Compound, Symmetry, System, Theory, Remark, Result
one V atom on free-standing graphene with a six-atom hole (one ring) whose 6 rim atoms each carry one F, -, -, rev-vdW-DF2 on r2SCAN+rVV10 geometries, the same calculation in r2SCAN+rVV10 missed its lab check; a lower state that displaces an atom of the sheet isn't counted, "−ΔE_ads at the most stable site, relative to the free atom 1.55 eV; most favorable site energy, adatom on the perfect sheet as reference -0.28 eV"
reaction of MoCl2I2 with HI to form MoClI3 and HCl in the gas phase, -, -, PBE0-D3(BJ)//ωB97X-D3(BJ), "the same calculation in ωB97M-V missed its lab check on activation energies; part of the path wasn't followed, so the barrier may be higher", "Δ‡H at 298 K (triplet PES, referenced to separated reactants) 26.5 kJ mol⁻¹"
amorphous In-Ga-O with In:Ga = 1:1, -, "O atom (bonded to 1 In and 2 Ga; 3.14 Å from the defect) at an O vacancy holding one H (charge +1; as H on metal; the missing O was bonded to 1 In and 2 Ga; nearest metals Ga at 1.9 Å, In at 2.3 Å, Ga at 2.8 Å, In at 3.5 Å and In at 3.6 Å)", HSE06 on r2SCAN geometries, such values missed their lab check; a learned potential made the glass, electric quadrupole coupling constant C_Q of the O-17 nucleus -5.94 MHz
Ir_i in amorphous Sc2O3, -, "total charge +1, EF halfway between the band edges, sample mean over cells with the metal at each cell's lowest-energy site", r2SCAN meta-GGA, not checked against measurements; a learned potential made the glass, solution energy with bulk iridium as the reference state 2.75 eV; solution energy relative to a free Ir atom -4.35 eV
InAl3As4, P-43m, "Re on Al's site, an ordered alloy", r2SCAN with HSE06 band edges, "spin-orbit coupling matters here, and is left out; less sure for a partly filled d or f shell", trap level Et − Ev (+/2+) 0.33 eV; trap depth Ec − Et (+/2+) 1.83 eV; trap level Et − Ev (0/+) 0.81 eV; donor ionization energy (0/+) 1.34 eV; acceptor ionization energy (−/0) 1.81 eV; trap depth Ec − Et (−/0) 0.34 eV
amorphous In-Zn-O with In:Zn = 1:3, -, "Zn atom (bonded to 4 O at 1.92 to 2.00 Å), no defects, quench #5", LAK on r2SCAN geometries, such values missed their lab check; a learned potential made the glass, zinc-67 quadrupolar coupling C_Q -15.1 MHz
oxygen vacancy in a stack of (010)-oriented monoclinic HfO2 between two Mo(110) electrodes, -, "monoclinic HfO2 region, 4.1 Å away from the last atomic plane of the electrode at interface 2, bonded to 4×Hf, 9.4×10¹³ cm⁻²", r2SCAN meta-GGA, one site in one model; only metastable here; only its sign was checked against measurements, electron injection barrier shift (positive = EWF increase) 0.03 eV
added carbon atom in amorphous Ta50Si20N30, -, "one supercell, lowest-energy site, neighbors Ta 2.16, Ta 2.19, Ta 2.21, Ta 2.21, Ta 2.26, Ta 2.76 Å, no zero-point energy", PBEsol on rescaled r2SCAN geometries, "not checked against measurements; a cell of the glass isn't fully settled; a most stable site has a host atom moved to another place, and a lower one may have been missed; a learned potential made the glass", Es at the most stable site per atom (diamond reference) -0.38 eV
TiSi2, Cmcm, Ni on Ti's site, optB86b-vdW on r2SCAN geometries, not checked against measurements, heat of solution of nickel (references: bulk Ni and bulk Ti) 2.40 eV
amorphous Ga-Zn-O with Ga:Zn = 2:1, -, "O atom (bonded to 1 Ga and 2 Zn; 2.83 Å from the defect) at an O vacancy with one H 2.2 Å away (charge -1; as H on metal; the missing O was bonded to 2 Ga and 1 Zn; the metals nearest to the vacant site are Ga at 1.2 Å, Zn at 1.9 Å, Ga at 2.4 Å, Ga at 2.7 Å and Zn at 3.1 Å)", r2SCAN meta-GGA, such values missed their lab check; a learned potential made the glass; metals trap two of the electrons, electric quadrupole coupling constant C_Q of the O-17 nucleus 5.55 MHz; quadrupole asymmetry parameter η 0.20
polar orthorhombic (Pca21) Hf0.5Zr0.5O2 with Lu on 6.25% of the cation sites and compensating vacancies on 1.56% of the O sites, -, "clamped to the polar phase's (111) plane at 0% biaxial strain, in its own lowest orientation, one quasi-random Hf15Zr15Lu2O63 cell", r2SCAN+rVV10, -, average Bader charge of Lu 2.21 e; average Bader charge of Hf 2.73 e; average Bader charge of Zr 2.69 e; average Bader charge of O -1.36 e
reaction Al(acac)Cl* → AlCl* + acac* on Al-terminated NiAl(100), -, acac: acetylacetonate, harmonic transition-state theory on rev-vdW-DF2, this method missed its lab check on barriers; the saddle has no imaginary mode on a rigid slab, base-10 logarithm of the forward reaction rate constant in s⁻¹ at 200 °C 3.4; base-10 logarithm of the forward reaction rate constant in s⁻¹ at 300 °C 5.2; base-10 logarithm of the forward reaction rate constant in s⁻¹ at 400 °C 6.5; log10 of the backward rate constant in site⁻¹ s⁻¹ at 300 °C and unit coverages 5.6